Simulation summary

Crystal  Symmetry  Case  Functional  Remark  Result
Os  P6₃/mmc, no. 194  freestanding (0001) thin film (t = 0.86 nm), 4 atomic layers thick, [11̄00] transport direction, T = 300 K  RPBE on rescaled r2SCAN geometries  not checked against measurements  ballistic conductance per unit width 16.0 G₀/nm; G_ballistic/A 1.43 ×10¹⁵ S/m²; (G_bal/A)/(G_bal/A)_bulk 1.28; bulk-normalized conductivity (CRTA, same τ as bulk) 1.09
gas-phase dissociation GeH(OMe)2 → Ge(OMe)2 + H  -  -  CCSD(T)//ωB97X-D3(BJ)  not checked against measurements  0 K bond dissociation energy 1.06 eV
monoclinic HfO₂  P2₁/c, no. 14  C_{O}-Hᵢ pair, at the O site with 3 Hf neighbors (average distance 2.08 Å), spin moment 0 μB in the +1 charge state and 1 μB in the 0 charge state  HSE06  it has rearranged away from the named sites; a lower electronic state was found; one charge is never the lowest (negative U); one vibration describes it poorly; from an extrapolated curve; such values missed their lab check  electron–phonon coupling strength (Huang–Rhys factor) in charge state 0, from the geometry of charge state +1 66
gaseous Co(allyl)(CO)  -  name: (allyl)(carbonyl)cobalt  PBE0-D3(BJ)//ωB97X-D3(BJ)  the singlet is spin-contaminated, so the true gap is probably about twice this  relative electronic energy of the singlet (triplet = 0) 0.45 eV